## dissociation of adsorbed CO into C and O adatoms on Mo(110) with 10.7 preadsorbed F atoms per nm², 1.12 nm² cell
optB88-vdW//rev-vdW-DF2 results
remark: the same calculation in rev-vdW-DF2 missed its lab check on clean surfaces' barriers; the layer has a lower arrangement that the search missed
reverse Ea relative to isolated adsorbed products: 2.93 eV
ETS(covered) − ETS(clean), both relative to the gas phase: 0.84 eV

## C₂H₂* → 2 CH* over Si-precovered, Si-terminated Mo₃Si(110) at an extra Si density of 17.7 nm⁻², 1.35 nm² cell
RPBE//rev-vdW-DF2 results
remark: the surface itself rearranges; an adsorbed state may be short-lived; the search may have missed a lower arrangement of the layer; the barrier may be too low, as DFT didn't follow the whole path
reverse Ea relative to isolated adsorbed products: 1.98 eV

## HCHO* → HCO* + H* on Ru(0001) with 1.9 chd per nm², 1.59 nm² cell, chd: 1,3-cyclohexadiene
RPBE//rev-vdW-DF2 results
remark: an adsorbed state may be short-lived
reverse Ea relative to isolated adsorbed products: 0.52 eV